Calculated properties

When ZnGeN2 (P3m1, No. 156) is calculated with GGA-PBE, the ρ_calc is 5.752 g cm⁻³, the mean NN distance is 1.894 Å, the lattice constant a is 3.214 Å, the lattice constant c is 5.358 Å and the Ge-site bond distance averaged over the first neighbor shell is 1.796 Å.
When Pt3Au (Pm-3m) is calculated with DFT-LDA, the atomic volume is 15.2 Å³ per atom.